Computed values

| crystal | space group | system | theory | remark | result | experiment |
|---|---|---|---|---|---|---|
| HfZr4N5 | I4/mmm | Ti substituting for Zr (site 1 of 2), 12.5% Ti | BLYP | - | N(E) within ~0.4 eV of EF 0.372 states/eV per atom | - |
| Ta4B7P | Pmm2, no. 25 | middle pair | OFR2 | - | N(E) within ~0.4 eV of EF 0.353 states/eV per atom | - |
| Zr9Mo4O3 | P6_3/mmc, no. 194 | - | HSE06 | - | N(E) within ~0.4 eV of EF 0.478 states/eV per atom; GH 80.15 GPa; Young's modulus E in the Hill approximation 208.2 GPa; C11 272.1 GPa; C12 114.6 GPa; C13 116.5 GPa | - |
| PtB | R-3m | Cl substituting for B, 1 in 14 | vdW-DF3-opt2 | - | N(E) within ~0.4 eV of EF 0.272 states/eV per atom | - |
| Pt2PdZn4 | I4/mmm, no. 139 | cadmium substituting for zinc, 1 of 16 replaced | HSE06 | - | N(E) within ~0.4 eV of EF 0.215 states/eV per atom | - |
| YSc2Cu | Cmcm, no. 63 | neutral scandium on the yttrium site, supercell size: 32 atoms | HSE06 | - | N(E) within ~0.4 eV of EF 0.684 states/eV per atom | - |
| Ni2AuZn | P4/mmm, no. 123 | - | PBEsol | - | N(E) within ~0.4 eV of EF 1.014 states/eV per atom; spin polarization P close to the Fermi level -26.85 %; GH 65.60 GPa; Young's modulus E in the Hill approximation 176.1 GPa; C11 241.2 GPa; C12 145.6 GPa | - |
| Mn11Si5 | Pm-3m, no. 221 | neutral vacancy on the manganese sublattice (next to 8 Mn), supercell size: 32 atoms | PBEsol | - | N(E) within ~0.4 eV of EF 0.995 states/eV per atom; spin polarization P close to the Fermi level 6.80 %; net spin magnetic moment per cell 21.54 Bohr magnetons; largest local magnetic moment (spin contribution) 2.070 Bohr magnetons | - |
| Mg4NiCu2 | R-3m, no. 166 | neutral magnesium on the nickel site, supercell size: 28 atoms | OFR2 | - | N(E) within ~0.4 eV of EF 0.361 states/eV per atom | - |
| Ta2V3Rh | P6_3/mmc, no. 194 | hafnium substituting for tantalum, 1 of 12 replaced | BEEF-vdW | - | N(E) within ~0.4 eV of EF 0.995 states/eV per atom | - |
| MgNb2C | Cm, no. 8 | - | vdW-DF3-opt2 | doubtful: the average over energy may be far from the value at the Fermi level itself, and can even change the other way | N(E) within ~0.4 eV of EF 0.626 states/eV per atom | - |
| TiNb4TaC6 | P1, no. 1 | neutral vacancy on the carbon sublattice (next to 5 Nb and 1 Ti), supercell size: 36 atoms | LDA | - | N(E) within ~0.4 eV of EF 0.340 states/eV per atom | - |
| Fe4PtPd3 | Cmmm, no. 65 | neutral vacancy on the palladium sublattice (site 1 of 3), supercell size: 32 atoms | BEEF-vdW | - | N(E) within ~0.4 eV of EF 0.817 states/eV per atom; spin polarization P close to the Fermi level -64.51 %; net spin magnetic moment per cell 52.47 Bohr magnetons; largest local magnetic moment (spin contribution) 2.985 Bohr magnetons | - |
| NbWMo14 | P4/mmm | - | HSE03 | - | N(E) within ~0.4 eV of EF 0.457 states/eV per atom | - |
| Fe3Al | Fm-3m | - | r²SCAN+rVV10 | - | N(E) within ~0.4 eV of EF 0.758 states/eV per atom; spin polarization P close to the Fermi level -54.77 %; largest local magnetic moment (spin contribution) 2.627 Bohr magnetons | ordered moment = 2.14 μB (D03, for Fe, the other Fe site, not Fe1) |
| ordered In0.75Al0.25As | R-3m, no. 166 | lead substituting for indium (site 2 of 2), 1 of 12 replaced | HSE06 | - | N(E) within ~0.4 eV of EF 0.402 states/eV per atom | - |
| zirconium monophosphide | R3m, no. 160 | - | r²SCAN+SOC | - | N(E) within ~0.4 eV of EF 0.264 states/eV per atom | - |
| Ca2MgZn3 | R-3m | neutral Ca interstitial, 24-atom cell | PBEsol | - | N(E) within ~0.4 eV of EF 0.528 states/eV per atom | - |
| W3MoGe2Si6 | C2/m, no. 12 | gallium substituting for silicon (next to 3 Mo, 5 Si and 2 W), 1 of 18 replaced | PBEsol | - | N(E) within ~0.4 eV of EF 0.196 states/eV per atom | - |
| LaY2Pd9 | P4/mmm | Cu substituting for Pd (site 2 of 4), 1 in 18 | r2SCAN | - | N(E) within ~0.4 eV of EF 0.268 states/eV per atom | - |
| Pd7Cu | Fm-3m | - | HSE06 | doubtful | N(E) within ~0.4 eV of EF 0.980 states/eV per atom | - |
| Ti6Ge2Pt | P-62m, no. 189 | - | HSE06 | - | N(E) within ~0.4 eV of EF 0.649 states/eV per atom | - |
| Ta6CN2 | P-3m1, no. 164 | - | SCAN+rVV10 | - | N(E) within ~0.4 eV of EF 0.385 states/eV per atom | - |
| Pd5HgAs | P4/mmm, no. 123 | - | PBEsol | - | N(E) within ~0.4 eV of EF 0.439 states/eV per atom | - |